First-principles data

Crystal	Space group	Method	Remark	E$_{form}$ [eV/atom]
ordered NbW$_{0.5}$Mo$_{0.5}$	P4/mmm, No. 123	RPA@r²SCAN	-	-0.1
MgLiCuZn	F$\bar{4}$3m, No. 216	DFT-r2SCAN	-	0.0
ordered Cd$_{0.8}$Hg$_{0.2}$Se	I$\bar{4}$m2, No. 119	optB88-vdW	doubtful: it includes the strain energy of another functional's geometry	-0.5
Sn$_3$GeS$_2$Se$_6$	P3m1, No. 156	TM	doubtful: it includes the strain energy of another functional's geometry	-0.4
Li$_2$HgGeS$_2$Se$_2$	C2, No. 5	DFT-r2SCAN	-	-0.8
NbVRuC	P$\bar{6}$m2, No. 187	r²SCAN+SOC	-	-0.4
Co$_4$Hf$_3$Ga	Im$\bar{3}$m, No. 229	DFT-r2SCAN	-	-0.4
KBaSrO$_6$I	R3, No. 146	SCAN+rVV10	doubtful: it includes the strain energy of another functional's geometry	-2.0
Cs$_5$HBr$_2$F$_2$	C2/m, No. 12	SevenNet-l3i5 (machine-learned potential)	-	-1.8
CuSi$_2$	Fm$\bar{3}$m, No. 225	AM05	-	0.1
Lu$_2$CuAu	Fm$\bar{3}$m, No. 225	PET-OMat-S (machine-learned potential)	-	-0.6
Ti$_2$VSi$_2$Ge	Cmmm, No. 65	DFT-PBEsol	-	-0.5
In$_3$Ga$_3$As$_4$P$_2$	P3m1, No. 156	vdW-DF-cx	-	-0.2
InAl2GaAsP3	Pm	DFT-PBEsol	-	-0.4
InAl$_3$P$_3$Sb	P3m1, No. 156	DFT-HSE06	-	-0.5
SnTi$_2$S$_2$Se$_4$	C2, No. 5	r²SCAN+rVV10	-	-1.0